- MnNi3 in R-3m: r2SCAN mean Bader charge (Mn) 0.68 e, mean Bader charge (Ni) -0.23 e
- KLi2AcSb2 in P-3m1: r2SCAN+rVV10 mean Bader charge (K) 0.74 e, mean Bader charge (Li) 0.86 e, mean Bader charge (Ac) 1.74 e, mean Bader charge (Sb) -2.10 e
- Ti5MnIr6 in P2/m: r2SCAN mean Bader charge (Ti) 1.57 e, mean Bader charge (Mn) 0.83 e, mean Bader charge (Ir) -1.44 e
- C14H16MnN2O6 in P21/c: r2SCAN+rVV10 mean Bader charge (N) -1.36 e, mean Bader charge (H) 0.21 e, mean Bader charge (Mn) 1.60 e, mean Bader charge (C) 0.40 e, mean Bader charge (O) -1.29 e
- Sr2MgPt2 in Immm: r2SCAN mean Bader charge (Sr) 1.30 e, mean Bader charge (Mg) 1.30 e, mean Bader charge (Pt) -1.95 e
- CaNi2Sn2 in C2/m: r2SCAN mean Bader charge (Ca) 1.43 e, mean Bader charge (Ni) -0.58 e, mean Bader charge (Sn) -0.13 e
- La2RhCu in P21/m: r2SCAN mean Bader charge (La) 1.25 e, mean Bader charge (Rh) -1.57 e, mean Bader charge (Cu) -0.93 e
- C22H38O6 in P1: r2SCAN+rVV10 mean Bader charge (C) 0.23 e, mean Bader charge (H) 0.05 e, mean Bader charge (O) -1.14 e